First-principles data

Formula; System; Functional; Remark; Result
AlH(CH3)2F* on Al/Ru-terminated RuAl(110); -; rev-vdW-DF2; -; "net QTAIM charge on the adsorbate -0.50 e; work function change upon adsorption at one adsorbate per 1.01 nm² -0.32 eV; highest unscaled harmonic adsorbate frequency ω_max 3013 cm⁻¹"
(100)-oriented Si0.5Ge0.5 with a bare surface (tilted dimers, p(2×2) superstructure); "Cl atom (bonded to Si; Cl-Si 2.20 Å) of intact adsorbed Si2Cl6, θ = 0.82 nm⁻²"; r²SCAN on r²SCAN+rVV10 geometries; "one random arrangement of the alloy; at best metastable, as a reacted form is lower"; "Bader atomic charge q(Cl) in the electronic ground state -0.75 e; final-state Bader charge of Cl, including the core-hole charge -0.05 e; increase in the adsorbate's Bader electron population with the core hole (an overestimate of the charge transfer) 0.32"
amorphous InZnO_x (In/Zn = 1/2); Zn atom (bonded to 4 O at 1.92 to 2.11 Å), non-defective cell, melt-quench realization 5; r²SCAN with semicore states; "such values missed their lab check; a learned potential made the glass"; nuclear quadrupole coupling constant C_Q of ⁶⁷Zn 24.7 MHz
elementary step Rh(hfac)(CO)2* → Rh(CF3C(O)CC(CF3)O)(CO)2* + H* on Al-precovered Rh(111) (11.4 Al/nm²); 1.57 nm² cell, hfac: hexafluoroacetylacetonate; harmonic transition-state theory on rev-vdW-DF2; "this method missed its lab check on clean surfaces' barriers; the surface itself rearranges; it may split as it lands; the layer has a lower arrangement that the search missed; the layer rearranges into a higher form than its reference, and a lower one may exist; the search may have missed a lower arrangement of the layer; may be too fast, as any rise to the separated fragments isn't counted"; "log10 of the forward rate constant in s⁻¹ at 200 °C -8.6; log10 of the forward rate constant in s⁻¹ at 300 °C -4.8; log10 of the forward rate constant in s⁻¹ at 400 °C -2.2"
Si-I; B at an interstitial site, charge state -1, free-carrier scattering neglected, defect concentration 1 × 10²⁰ cm⁻³; HSE06 (partly with r²SCAN force constants) + T-matrix and Boltzmann transport; "the same calculation in r2SCAN missed its lab check on dopants that give free carriers; rough, as its electronic state depends on the k-points"; "mean phonon scattering rate at 1 THz due solely to defect-induced IFC changes 0.29 ns⁻¹; mean phonon scattering rate at 1.5 THz due solely to defect-induced IFC changes 1.8 ns⁻¹; mean phonon scattering rate at 2 THz due solely to defect-induced IFC changes 8.1 ns⁻¹; mean phonon scattering rate at 3 THz due solely to defect-induced IFC changes 120 ns⁻¹; mean phonon scattering rate at 4 THz due solely to defect-induced IFC changes 140 ns⁻¹; mean phonon scattering rate at 6 THz due solely to defect-induced IFC changes 120 ns⁻¹"
La2Si2O7 glass; one H2 molecule, at one cell's bottleneck, in a ring of 2 La, 4 Si and 6 O atoms, centred 1.79 Å from the nearest atom of the undisturbed glass, closest contact H to O 2.05 Å; PBE0-D3(BJ) on r²SCAN+rVV10 geometries; "not checked against measurements; a learned potential made the glass; bonds of the glass change"; "energy barrier for permeation from the gas phase to the highest saddle point on the most favourable path through the glass 0.70 eV; migration barrier from the lowest-energy site to the highest saddle point on the most favorable path through the glass 0.81 eV"
diamond (C); C vacancy paired with H at an interstitial site, defect charge of -3; DFT-r2SCAN; "such values missed their lab check; one k-point can split like atoms by about 0.3 eV"; "initial-state C 1s BE shift vs. pristine bulk (one atom, 1.4 Å from defect center) -4.23 eV; C 1s BE(defective) − BE(pristine), initial state only, 2-atom mean for the lower-valued of 2 kinds of site at 1.8 Å from the defect centre -5.96 eV; C 1s BE shift vs. defect-free bulk in the initial-state approximation (single atom 1.8 Å from the defect centre, higher-valued of 2 environments at this distance) -5.84 eV; initial-state C 1s BE shift vs. the perfect crystal (avg. of 3 atoms, 2.3 Å from defect center) -2.37 eV; initial-state C 1s BE shift vs. the perfect crystal (avg. of 5 atoms, 2.5 Å from defect center) -2.75 eV; initial-state C 1s BE shift vs. the perfect crystal (avg. of 3 atoms, 2.7 Å from defect center) -2.81 eV"
gaseous CH3CF2CH3; name: 2,2-difluoropropane; G0W0@ωB97X-D3(BJ)//ωB97X-D3(BJ); -; "negative of the energy of occupied level 1 relative to vacuum, counted from the highest, degenerate levels grouped 12.5 eV; negative of the energy of occupied level 2 relative to vacuum, counted from the highest, degenerate levels grouped 14.2 eV; negative of the energy of occupied level 3 relative to vacuum, counted from the highest, degenerate levels grouped 14.2 eV; negative of the energy of occupied level 4 relative to vacuum, counted from the highest, degenerate levels grouped 14.2 eV; negative of the energy of occupied level 5 relative to vacuum, counted from the highest, degenerate levels grouped 15.4 eV; negative of the energy of occupied level 6 relative to vacuum, counted from the highest, degenerate levels grouped 15.7 eV"
β-Si3N4(0001) with 6.0 NH2 and 6.0 NH per nm²; "band of the N-H stretch of hydrogen-bonded NH bonded to two Si (the lower in wavenumber of 2 such; one mode per cell) at the reacting site before the step N-H* + N-Hf(NH2)3* → (N)2Hf(NH2)2* + NH3 (earlier: HfCl4 binds at N-H and loses Cl as HCl, then NH3 replaces the grafted group's Cl with NH2, releasing HCl (three times)), 1.5 nm² cell"; DFT-PBEsol; "not checked against measurements; rough, from few k-points"; IIR per cell (in-plane, x + y) 1700 km/mol
H-terminated Ge(110) except at the reaction site; reaction I* + H* → HI(g) (recombinative desorption) at two bonded surface atoms (Ge-I and Sn-H), 1.36 nm² surface cell; HSE06-D3(BJ)//r²SCAN+rVV10; r2SCAN+rVV10 missed its lab check on barriers; "ΔE‡ 1.65 eV; backward barrier from the adsorbed products 0.10 eV; energetic span δE, max(Ej − Ei) with state j after state i, desorption included 2.08 eV"
α-cristobalite SiO2(101) with a single-silanol density of 4.9 nm⁻²; "reaction O-H* + O-SiH2(NEt2)* → (O)2SiH2* + HNEt2 (later ligand exchange; following O-H* + SiH2(NEt2)2 → O-SiH2(NEt2)* + HNEt2; the grafted Si is bonded to one O of the surface), 1.63 nm² supercell"; HSE06-D3(BJ)//r²SCAN+rVV10; r2SCAN+rVV10 missed its lab check on barriers; "reaction barrier 0.69 eV; reverse barrier from an intermediate 0.93 eV"
cubic Y2O3; Al atom occupying an Y lattice site paired with a F atom occupying an O lattice site, charge +1, on the Y site with 6 O at 2.25 to 2.33 Å, atom: Al with 4 O at 1.82 to 1.88 Å, part of the defect; HSE06 ΔSCF on r²SCAN geometries; such values missed their lab check, which had only other elements; Al 2p binding energy minus that of aluminum substituting for yttrium in charge state 0 0.19 eV